Computed values

Calculations on the (V_O–Ga_Al) defect complex in corundum (alumina) (charge -1, spin 1/2, about C1 symmetry, nucleus: Al with 5 O at 1.79 to 2.09 Å, 2.51 Å from the atom with the most spin) with r²SCAN on HSE06 geometries (remark: the sign means little, as η is near 1) yield a quadrupole coupling constant C_Q(²⁷Al) of -5.30 MHz.
Calculations on Hf on Al's site next to Zr on Al's site in wurtzite AlN in P63mc (charge -1, spin 1/2, about Cs symmetry, nucleus: Al with 4 N at 1.85 to 1.90 Å, 4.12 Å from the atom with the most spin, mean of 2 alike) with DD-PBE0 on HSE06 geometries yield a quadrupole coupling constant C_Q(²⁷Al) of -1.90 MHz and a net unpaired spin inside the atomic Voronoi polyhedron of 0.031 electrons.